First-principles data

EAM (force field) gives TiTa (#65) (remark: without LO-TO splitting) a highest optical phonon frequency at Γ of 243 cm^-1.
DFT (PBEsol) gives MgTiGeO5 (#38) (remark: without LO-TO splitting) a highest optical phonon frequency at Γ of 793 cm^-1.
DFT (PBE) predicts that MnSe (P63/mmc) (remark: without LO-TO splitting) has a highest optical phonon frequency at Γ of 191 cm^-1.
PET-OMat-S (machine-learned potential) predicts that NiMgZn2 (#123) (remark: without LO-TO splitting) has a highest optical phonon frequency at Γ of 231 cm^-1.